Calculated properties

W2VCN2 in P3m1, neutral C monovacancy (v_C), 24-atom host supercell, chemical potentials taken from the elemental phases by r²SCAN => formation energy 2.30 eV
Sn3NiPd2La3 in P-62m by SevenNet-0 (machine-learned potential) => volume per atom 23.6 Å^3/atom
AuPdSrSi2 in I-4m2, In-for-Si substitution (In_Si), substitution level 1/10 by r²SCAN => mean density of states in a window of roughly ±0.4 eV centred on EF 0.403 states/eV per atom
Al5Mo in R-3c, Ga-for-Al substitution (Ga_Al) (next to 9 Al and 3 Mo), substitution level 1/40 by OFR2 => mean density of states in a window of roughly ±0.4 eV centred on EF 0.259 states/eV per atom
Ga2Mg6N in Fm-3m, (1 1 1) face, 9.9 Å slab by rev-vdW-DF2 => work function 3.82 eV
AgBa2O6I in R-3 by r²SCAN => lattice constant a 6.041 Å, c 14.46 Å
Al3Ru4W in I4/mmm by PBEsol => C33 424.8 GPa, C44 124.4 GPa, VRH Poisson's ratio 0.279, polycrystalline longitudinal elastic wave velocity vl 6.444 km s⁻¹, transverse acoustic velocity vT in polycrystalline form 3.570 km s⁻¹, Debye characteristic temperature from elastic data 496.7 K
GaNi2GeO6 in R3, neutral O monovacancy (V_O) (site 1 of 2), 40-site supercell by PBEsol => mean density of states in a window of roughly ±0.4 eV centred on EF 0.244 states/eV per atom, electron spin polarization in an energy window around EF 46.00 %, net spin magnetic moment per cell 11.45 μB, maximum spin magnetic moment on a single atom 1.389 μB
AlGa2Pt2 in P-3m1, (10-10) face, 11.0 Å slab by HSE12 => work function 4.84 eV
Bi2S2Se in Immm, As-for-Se substitution (As_Se), 20% As doping by SCAN+rVV10 => net spin magnetic moment per cell 0.998 μB, maximum spin magnetic moment on a single atom 0.355 μB
Zn6Cu2Mn in C2/m, (0 1 0) face, 5.7 Å slab by PBEsol (remark: not the ground state) => mean density of states in a window of roughly ±0.2 eV centred on EF 0.495 states/eV per atom, electron spin polarization in an energy window around EF -24.89 %, maximum spin magnetic moment on a single atom 3.679 μB
AuCu3La2As4 in C222 by HSE06 => mean density of states in a window of roughly ±0.4 eV centred on EF 0.141 states/eV per atom
copper germanium sulphide in Imm2, B-for-Ge substitution (B_Ge), substitution level 1/5 by vdW-DF2 => mean density of states in a window of roughly ±0.4 eV centred on EF 0.240 states/eV per atom
NiTa3S6 in P6_322, neutral Ni-on-Ta antisite (Ni_Ta) (site 2 of 2), 40-atom host supercell, chemical potentials taken from the elemental phases by r²SCAN => formation energy 4.00 eV
ordered W0.5Mo0.5S0.5Te1.5 in P2_1/m by HSE06 => computed electronic band gap 1.11 eV
chalcopyrite magnesium germanium diphosphide, Se-for-Ge substitution (Se_Ge), 25% Se doping by MN12-SX => computed max. energy gap near EF 0.492 eV, computed energy separation between the highest filled and lowest empty states 0.492 eV; vs measured: undoped MgGeP2 (sphalerite, F-43m): band gap = 2.0 eV
ordered BaAl2Si1.5Ge0.5 in C222 by rev-vdW-DF2 => mean density of states in a window of roughly ±0.4 eV centred on EF 0.333 states/eV per atom
CaY2Cu in P4/mmm, Li substituting for Cu, 1 in 8 by r²SCAN => mean density of states in a window of roughly ±0.4 eV centred on EF 1.058 states/eV per atom
Y4SiSeS2 in P2/m, neutral S vacancy (site 2 of 2), 32-atom cell by rev-vdW-DF2 => mean density of states in a window of roughly ±0.4 eV centred on EF 0.351 states/eV per atom
Zn2Sc2O5 in P-3m1, (10-10) face, 11.0 Å slab by HISS => ionization energy 7.21 eV
Sn3LaBa4O12 in Im-3m, neutral O monovacancy (V_O) (next to 1 Sn), 40-site supercell by PBEsol => mean density of states in a window of roughly ±0.4 eV centred on EF 0.000 states/eV per atom
MgInF5 in C2/c by HSE06 => lattice constant a 8.688 Å, b-axis lattice constant 6.394 Å, c 7.321 Å
ordered Mg0.5Hg0.5SiP2 in I-4 by PBEsol => K0 81 GPa
MgC5P2H16O9Cl2 in P-1, neutral O monovacancy (V_O) (site 1 of 9), 70-site supercell by DSH => computed max. energy gap near EF 8.853 eV, computed energy separation between the highest filled and lowest empty states 8.853 eV
Pt8Al, (100) film, about 8 Å thick ({110} on the underlying cubic axes), with Cu for the outermost Pt by r²SCAN => mean density of states in a window of roughly ±0.2 eV centred on EF 0.542 states/eV per atom
Mg3Cd2Zn3O8 in Pm, neutral Cd vacancy (site 2 of 2), 32-atom cell by HISS (remark: doubtful) => computed max. energy gap near EF 1.668 eV
RuLaNaCsO6 in F-43m by r²SCAN => mean density of states in a window of roughly ±0.4 eV centred on EF 0.519 states/eV per atom, excess enthalpy over a mechanical mixture of Fm-3m Cs2LaRuO6 and Fm-3m Na2LaRuO6 7.166 meV/atom
Sn4Fe3 in C2/m, neutral Sn interstitial (Sn_i), 28-site supercell by HISS => mean density of states in a window of roughly ±0.4 eV centred on EF 0.227 states/eV per atom, electron spin polarization in an energy window around EF -7.00 %, net spin magnetic moment per cell 0.379 μB, maximum spin magnetic moment on a single atom 2.786 μB
YbIr2 in Fd-3m, Sc substituting for Yb, 1 in 8 by r²SCAN => mean density of states in a window of roughly ±0.4 eV centred on EF 0.709 states/eV per atom
ordered Zr0.5Ti0.5TaN2 in Pmm2, neutral N monovacancy (V_N) (next to 3 Ta, 1 Ti and 2 Zr), 32-atom host supercell, chemical potentials taken from the elemental phases by r²SCAN+SOC (remark: doubtful: it includes the strain energy of another functional's geometry) => formation energy 3.08 eV
Sc2Ni3Zn in P63/mmc, (10-10) surface, 8.6 Å film by r²SCAN => mean density of states in a window of roughly ±0.2 eV centred on EF 0.774 states/eV per atom
AgMg2F5 in Cmcm, neutral O at an interstitial site (O_i), 48-site supercell by GW (G0W0 from r²SCAN) => computed energy separation between the highest filled and lowest empty states 4.246 eV